Simulation summary

According to r²SCAN+rVV10 and r²SCAN, GeSiSe$_3$ (space group No. 12) has a mean longitudinal polar phonon of 30 meV.
At the DFT (r2SCAN) level, Ba$_2$PtH$_6$ (space group No. 64) shows a mean longitudinal polar phonon of 37 meV.
At the DFT (r2SCAN) level, Sr$_6$GaN$_5$ (space group No. 193) shows a mean longitudinal polar phonon of 48 meV.
According to DFT (r2SCAN), Lu2Sn2O7 (space group Fd-3m) has a mean longitudinal polar phonon of 56 meV.
According to r²SCAN+rVV10 and r²SCAN, aluminum chloride (space group C2/m, No. 12) has a mean longitudinal polar phonon of 49 meV.
According to DFT (r2SCAN), La$_2$Ag$_2$O$_2$TeSe (space group No. 99) has a mean longitudinal polar phonon of 34 meV.
According to r²SCAN+rVV10 and r²SCAN, K$_2$P$_3$ (space group No. 70) has a mean longitudinal polar phonon of 21 meV.
At the DFT (r2SCAN) level, DyAgSe$_2$ (space group No. 19) shows a mean longitudinal polar phonon of 23 meV.